DFT results

gaseous cyclo[C(CO)CHCHCHCH], 10 Pa diluted in 100 Pa N2 by unimolecular rate theory on PBE0-D3(BJ) (remark: the same calculation in ωB97M-V missed its lab check on main-group rates; faster routes may be missing) → log10 of an upper bound on the total one-step unimolecular decomposition rate in s⁻¹ (100 °C) -30.2, log10 of an upper bound on the total one-step unimolecular decomposition rate in s⁻¹ (200 °C) -19.9, log10 of an upper bound on the total one-step unimolecular decomposition rate in s⁻¹ (300 °C) -13.3, log10 of an upper bound on the total one-step unimolecular decomposition rate in s⁻¹ (400 °C) -8.6, temperature at which an upper bound on the total one-step unimolecular decomposition rate reaches 0.01 s⁻¹ 620 °C
amorphous mixed oxide of indium, gallium and zinc in the atomic proportions 1:3:2, O atom (bonded to 1 In, 1 Ga and 1 Zn at 1.82 to 2.03 Å), quenched, defect-free, sample ID 1 by r2SCAN (remark: such values missed their lab check; a learned potential made the glass) → quadrupole coupling C_Q of ¹⁷O 5.43 MHz, field-gradient asymmetry η 0.16
SiCl3N(CH3)2 adsorbed on Si-terminated C49-TiSi2(021) (axes a < c < b) by detailed balance with unit sticking on rev-vdW-DF2 (remark: this method missed its lab check on binding energies) → log10 of the desorption rate constant in s⁻¹ (200 °C) 11.0, log10 of the desorption rate constant in s⁻¹ (300 °C) 12.1, log10 of the desorption rate constant in s⁻¹ (400 °C) 12.9
layer of adsorbed PF3 on β-Mo2N(001) with mixed Mo/N termination, 1.08 nm² surface supercell by r2SCAN+rVV10//rev-vdW-DF2 (remark: not checked against measurements) → mean adsorption energy per adsorbate (negative if bound) (5.6 per nm²) -1.69 eV
amorphous InGaZnO4, O atom (of those within 4 Å) whose 1s level changes most at an O vacancy holding one H (charge +1) by r2SCAN (remark: such values missed their lab check; a learned potential made the glass; some sites aren't minima in HSE06; some sites include a lasting rearrangement of the glass) → size of the quadrupole coupling C_Q of ¹⁷O (mean over the 4 sites where it's bonded to 1 In, 1 Ga and 2 Zn) 1.85 MHz, size of the quadrupole coupling C_Q of ¹⁷O (mean over the 3 sites where it's bonded to 1 In and 3 Zn) 2.44 MHz
near-interface O vacancy with 2 N substituting for 2 adjacent O in model 2 of a-SiO2 on a-InGaZnO4, 1.2 Å into the a-InGaZnO4 from interface 1 by HISS (remark: one site in one model; includes a wider rearrangement of the stack; the same calculation in HSE06 missed its lab check) → transition level above valence band of amorphous InGaZnO4 (+3/+1) 1.04 eV, transition level above valence band of amorphous InGaZnO4 (+1/0) 1.90 eV
Ti at the Σ11 (113)[1-10] symmetric tilt grain boundary in fcc Cu, substituting on the most open Cu site, one solute atom per 0.85 nm² by r2SCAN (remark: this method missed its lab check) → segregation energy from a substitutional site in bulk Cu (negative if bound) -0.17 eV
interstitial H in amorphous In-Ga oxide (In:Ga = 2:1), charge -1, with H bonded to In at 1.78 Å, In at 2.00 Å, and 2.22 Å from the nearest O by r2SCAN (remark: a learned potential made the glass; this method's wavenumbers just missed their lab check) → highest harmonic wavenumber of H 1625 cm-1, Bader charge of H -0.41 e
ReO3 + Br channel of gas-phase ReO3Br dissociation by PBE0-D3(BJ)//ωB97X-D3(BJ) (remark: not checked against measurements) → bond dissociation energy at 0 K 3.65 eV
α-quartz germanium dioxide (space group #152), B_i by G0W0 from r2SCAN + r2SCAN relaxation energies (remark: a lower state may be missing; not converged with the cell's size; an unsure finite-size correction; the host's gap may be too narrow; the carriers probably lie mostly on the host's atoms; the guest may have taken a host atom's site; not checked against measurements) → transition level above valence band (+3/+1) 2.67 eV
CCl + H channel of gas-phase CHCl dissociation by ωB97M-V//ωB97X-D3(BJ) (remark: not checked against measurements; a ground state's spin is unsure) → bond dissociation energy at 0 K 3.37 eV
HCl adsorbed on hydroxylated α-cristobalite SiO2(101) with 4.9 single Si–OH groups per nm², associative (non-dissociative) adsorption at 0.61 nm⁻² by rev-vdW-DF2//r2SCAN+rVV10 (remark: the same calculation in r2SCAN+rVV10 missed its lab check) → adsorption energy (negative if bound) -0.40 eV
gas-phase reaction P(OSiMe3)3 → P(OSiMe3)2 + OSiMe3 by a collision-limit estimate on CCSD(T)//PBE0-D3(BJ) (remark: not checked against measurements) → log10 of an upper bound on the high-pressure rate constant in s⁻¹ (200 °C) -29.9, log10 of an upper bound on the high-pressure rate constant in s⁻¹ (300 °C) -21.0, log10 of an upper bound on the high-pressure rate constant in s⁻¹ (400 °C) -14.7
unsupported (101) nanosheet comprising 6 cationic layers of t-Hf0.5Zr0.5O2 (P42/nmc), indexed on a 3.6 × 3.6 × 5.2 Å cell, Hf and Zr in alternate planes, bare, doped with 2 La for Hf and 1 O vacancy per 45 Å² cell, dopants in the middle layers by one-shot HSE06 on r2SCAN+rVV10 orbitals and geometries (remark: not checked against measurements; includes the doped film's leaving its phase; the k-mesh can miss a band edge) → ionisation energy (face with the higher vacuum level) 7.71 eV, ionisation energy (face with the lower vacuum level) 7.21 eV, electron affinity (face with the higher vacuum level) 2.44 eV, electron affinity (face with the lower vacuum level) 1.94 eV, computed band gap (counting any surface states) 5.27 eV
CH3C(CH)OH on the (211) surface of rhodium by rev-vdW-DF2 → shortest bond from adsorbate C to surface Rh 2.01 Å, longest C-H bond length within the adsorbate 1.10 Å, longest C-C bond length within the adsorbate 1.50 Å, C-O bond length within the adsorbate 1.35 Å, O-H bond length within the adsorbate 0.99 Å
bromine substituted for one titanium atom lying 4.2 Å beneath the aluminum-terminated (110) surface of gamma TiAl, planes indexed using the cell with four atoms by RPBE on rescaled rev-vdW-DF2 geometries (remark: the same calculation in rev-vdW-DF2 missed its lab check on pure metals) → substitution energy (Br taken from gaseous HBr minus ½ H2, Ti returned to solid Ti) 2.89 eV